formula & space group & system & functional & result \\
\hline
Fe3PtPd3Ni5 & Pm & neutral iron antisite on the palladium site (Fe_Pd) (next to 4 Fe, 3 Ni, 3 Pd and 2 Pt), 24-atom cell, μ_i = μ_i(pure element) & r²SCAN & defect formation enthalpy ΔH_f 0.09 eV \\
Sc2ZrAl6 & P6/mmm & - & HSE06 & electronic density of states near the Fermi level (within about 0.2 eV) 0.270 states/eV per atom \\
ScCu2Ga3 & P6/mmm & - & HSE06 & V/N 15.6 Å3/atom \\
AuCuIn2Sn4 & P2/m & - & r²SCAN & V/N 24.9 Å3/atom \\